{"compound": "Cd4MgO5", "space_group": "I4/m", "method": "DFT (PBEsol)", "elastic constant C33 [GPa]": 220.4, "elastic constant C44 [GPa]": 57.20, "Poisson's ratio (Hill average)": 0.332, "longitudinal speed of sound in a polycrystal [km/s]": 5.410, "transverse speed of sound in a polycrystal [km/s]": 2.713, "elastic Debye temperature [K]": 392.8}